| Formula | System | Functional | Remark | Reaction energy per H atom for vacancy filling by H$_2$ gas (negative if favourable), vacancy charge 0 empty and +1 filled, E$_F$ at the conduction band minimum [eV] | Reaction energy per H atom for vacancy filling by H$_2$ gas (negative if favourable), vacancy charge +2 empty and +1 filled, E$_F$ at the conduction band minimum [eV] |
|---|---|---|---|---|---|
| single H atom trapped in an O vacancy in low-density amorphous InGaZnO$_4$ (5.24 g cm⁻³) | averaged across sites | HISS | a learned potential made the glass; not checked against measurements | 0.00 | -1.19 |